DFT results

compound & space group & system & functional & remark & result \\
\hline
TaW2SnS8 & P3m1 & neutral W vacancy (site 1 of 2), 36-atom cell, from the pure elements & hybrid DFT (HSE06) & doubtful: it includes the strain energy of another functional's geometry & formation energy E_f 5.58 eV \\
Ga4PAs3 & P-4m2 & Ge_P center, 1 in 4 & DFT (r2SCAN) & - & substitution energy 1.56 eV \\
Li2CrO2F & P-3m1 & Zn_Li center, 1 in 8 & LDA+U & not the ground state & total spin magnetic moment of the cell 13 μ_B; maximum local spin moment 3.256 μ_B \\
GaAl6As7 & R3 & Se_As center (site 1 of 3), 1 in 28 & DFT (LDA) & doubtful: it includes the strain energy of another functional's geometry & substitution energy 0.23 eV \\
Pd5SnSi & P4/mmm & neutral v_Pd center (12-fold site), 28-atom cell & DFT (r2SCAN) & - & average outward movement of the atoms coordinating the defect site -0.028 Å; max. displacement of host atoms 0.037 Å \\
Ir4Al & I4/m & (001) surface plane, 9.6 Å film & hybrid DFT (HSE06) & - & computed energy band gap 0.00 eV \\
MoSi2C3 & P63mc & neutral C-on-Si antisite (site 1 of 2), 48-atom cell, from the pure elements & rev-vdW-DF2 & doubtful: it includes the strain energy of another functional's geometry & formation energy E_f 3.63 eV \\
HfPt2NiSi4 & Pm & Au_Pt center (9-fold site), 1 in 8 & hybrid DFT (HSE06) & - & density of states within about 0.4 eV of the Fermi energy 0.263 states/eV per atom \\
BiSb3SeTe5 & Cm & - & r²SCAN+D3(BJ) & - & formation energy per atom -0.19 eV per atom \\
Hf6RuGa2 & P-62m & Pb_Ga center, 1 in 6 & DFT (PBEsol) & - & substitution energy 0.81 eV \\
ScPdGa & P-6m2 & (11-20) surface, 13.1 Å film & DFT (PBEsol) & - & density of states within about 0.2 eV of the Fermi energy 0.711 states/eV per atom \\
BaSrPt2Ga2 & P-3m1 & - & DFT (r2SCAN) & doubtful: the k-mesh, or the interpolation on it, may be too coarse & a 4.377 Å; c lattice constant 9.118 Å \\
Cd4HgZnS6 & P3m1 & neutral v_Cd center (site 4 of 4), 36-atom cell & DD-r²SCANH & - & computed HOMO-LUMO energy gap ΔEHL 0.000 eV \\
Cs3H2F & Immm & (001) surface, 6.5 Å film & hybrid DFT (HSE06) & - & computed energy band gap 2.62 eV \\
LaBi2Sb2 & Cmcm & (001) surface plane, 7.1 Å film & DFT (PBEsol) & - & density of states within about 0.2 eV of the Fermi energy 0.564 states/eV per atom \\
HfSbS4 & C2/m & isolated sheet, 1 layer & mTASK & - & density of states within about 0.2 eV of the Fermi energy 0.299 states/eV per atom \\
CdHgSeTe & Pmc2_1 & (110) surface plane, 7.7 Å film & DFT (PBEsol) & - & specific surface energy 0.19 J m⁻² \\
Hf2Co3Ge & - & (10-10) film, about 9 Å thick (on the ordered crystal's own axes), with Ni for the outermost Co & DFT (r2SCAN) & - & work function 4.15 eV \\
SrLaAuSTe2 & Cmcm & (010) surface plane, 14.4 Å film & hybrid DFT (HSE06) & - & conduction band minimum below the vacuum level 2.72 eV \\
zirconium monotelluride (ZrTe) & P-6m2 & - & PET-OMAD-S (machine-learned potential) & - & second-order elastic constant C44 103.3 GPa; ν (Hill average) 0.235; polycrystalline P-wave velocity 4.886 km/s; transverse acoustic velocity vT in polycrystalline form 2.877 km/s; Debye temperature from elastic wave velocities 331.9 K \\
MnRu2As & Fm-3m & (110) surface, 6.3 Å film & PET-OMat-S (machine-learned potential) & - & specific surface energy 1.31 J m⁻² \\
Mg12PtIn3 & P4/mmm & Cd_In center (site 2 of 2), 1 in 6 & hybrid DFT (HSE06) & doubtful: it includes the strain energy of another functional's geometry & substitution energy 0.15 eV \\
ScPtAgZn & - & (110) surface slab, about 9 Å thick, with Cd for the outermost Ag & DFT (LDA) & - & work function 3.88 eV \\
Cd3Zn2Se2Te3 & Imm2 & - & PBEsol+D3(BJ) & - & orientationally averaged effective hole mass (harmonic average) 0.132 m_0 \\
HfTi4MoN6 & C2/m & - & DFT (r2SCAN) & - & density of states within about 0.4 eV of the Fermi energy 0.392 states/eV per atom \\
magnesium selenide (MgSe) & P4_2/mnm & Bi_Se center, 1 in 16 & DFT (PBEsol) & - & total spin magnetic moment of the cell 1 μ_B; maximum local spin moment 0.315 μ_B \\
In3GaS4 & Pm & neutral v_In center (site 1 of 3), 32-atom cell & HSE12s & - & computed HOMO-LUMO energy gap ΔEHL 0.980 eV; total spin magnetic moment of the cell 1 μ_B; maximum local spin moment 0.551 μ_B \\
Na2Li2SrP2 & R-3m & - & DFT (PBEsol) & - & Voigt–Reuss–Hill shear modulus 29.58 GPa; Young's modulus (Voigt–Reuss–Hill average) 70.12 GPa; second-order elastic constant C11 87.71 GPa; second-order elastic constant C12 18.14 GPa; second-order elastic constant C13 17.58 GPa \\
RuPdGaAl & F-43m & - & vdW-DF2 & - & formation energy per atom -0.46 eV per atom \\
CsFeS2O8 & P-3 & neutral O vacancy (2-fold site), 36-atom cell & r²SCAN+rVV10 & not the ground state & total spin magnetic moment of the cell 15 μ_B; maximum local spin moment 4.069 μ_B \\
HfZrS2Se2 & P2/m & neutral v_Hf center (next to 2 S and 4 Se), 24-atom cell & SCAN0 & - & computed largest eigenvalue gap in the neighborhood of the Fermi level 2.158 eV; computed HOMO-LUMO energy gap ΔEHL 2.158 eV \\
ScNbGe & I4/mmm & (001) surface, 14.8 Å film & r²SCAN+SOC & - & density of states within about 0.2 eV of the Fermi energy 0.791 states/eV per atom \\